Calculated properties

DFT (r2SCAN) gives AlNiLu₂(311) surface (Fm3̄m) a work function φ of 3.3 eV.
DFT (r2SCAN) predicts that Sr₅Tl₄O₇ (P2₁/m) has a magnetic moment per atom of 0.0 μB/atom.